Computed values

We ran PBE+D3(BJ) on Ga4Te2SeS (space group P3m1) ((0001) in-plane biaxial strain of +2.4%) and found that its energy relative to the unstrained structure is 8.166 meV atom⁻¹ and its average in-plane stress (tensile positive) is 2.005 GPa.
We ran RPBE on α-LiAlO2 (under uniaxial strain of -1.5% in the [0001] direction, other dimensions fixed) and found that its energy relative to the unstrained structure is 1.480 meV atom⁻¹ and its uniaxial stress σ (positive in tension) is -3.749 GPa.
We ran PBEsol on 2H-SiC ((11-20) in-plane biaxial strain of -2%) and found that its energy relative to the unstrained structure is 15.58 meV atom⁻¹ and its average in-plane stress (tensile positive) is -11.54 GPa.
We ran PET-MAD-S 1.6 (machine-learned potential) on ZrTi2PdSi4 (space group Pm) (-3% uniaxial strain along [010]) and found that its energy relative to the unstrained structure is 7.033 meV atom⁻¹ and its uniaxial stress σ (positive in tension) is -4.769 GPa.
We ran PBEsol on Fe6SnGe2Si3 (space group P3m1) (under uniaxial strain of +3.6% in the [0001] direction, other dimensions fixed) (remark: doubtful) and found that its energy relative to the unstrained structure is 12.59 meV atom⁻¹.
When WO3 (space group Cmcm) (shear strain of +3% between the [001] and [100] directions) is calculated with MACE-MPA-0 (machine-learned potential), the energy relative to the unstrained structure is 2.544 meV atom⁻¹ and the shear stress is 1.869 GPa.
When Hf9W4S (space group P63/mmc) (+1% biaxial strain in the (0001) plane) is calculated with MACE-MPA-0 (machine-learned potential), the energy relative to the unstrained structure is 2.294 meV atom⁻¹ and the average in-plane stress (tensile positive) is 1.867 GPa.
When LiNbO3-type ZnGeO3 (space group R3c) ((10-10)-plane biaxial strain: +2%, cell clamped out of plane) is calculated with PET-OMat-S+D3(BJ) (machine-learned potential), the energy relative to the unstrained structure is 9.884 meV atom⁻¹ and the average in-plane stress (tensile positive) is 7.772 GPa.
We ran vdW-DF on MnSe (space group R-3m) ((0001) in-plane biaxial strain of -2%) (remark: doubtful: it includes the strain energy of another functional's geometry) and found that its energy relative to the unstrained structure is 19.76 meV atom⁻¹.
When Mn2ZrTiO6 (space group R3) (+1.5% biaxial strain in the (0001) plane) is calculated with LAK (remark: doubtful: it includes the strain energy of another functional's geometry), the energy relative to the unstrained structure is -16.05 meV atom⁻¹.
We ran PBE+D4 on cubic LaAlO3 (space group Pm-3m) (+1% biaxial strain in the (111) plane) and found that its energy relative to the unstrained structure is 2.838 meV atom⁻¹ and its average in-plane stress (tensile positive) is 4.446 GPa.
When Sb2S3 (space group Pnma) (-1.5% uniaxial deformation along [010]) is calculated with PBE+D3(BJ), the energy relative to the unstrained structure is 1.376 meV atom⁻¹ and the uniaxial stress σ (positive in tension) is -1.258 GPa.